Y2Zn2In (Cmmm, No. 65) was studied in r2SCAN meta-GGA, where its imaginary dielectric function ε_2 (interband only) at 3 eV equals 12 and its imaginary dielectric function ε_2 (interband only) at 5 eV equals 7.2.
Within r2SCAN meta-GGA, FrAmF6 (R-3, No. 148) is found to have a mean Bader atomic volume of francium of 40.1 Å^3, a mean Bader atomic volume of americium of 14.4 Å^3 and a mean Bader atomic volume of fluorine of 17.5 Å^3.